1. La3BeAlS7 (P63), (10-12) surface: r2SCAN meta-GGA (remark: perhaps lowered by a distortion) surface energy 0.64 J/m2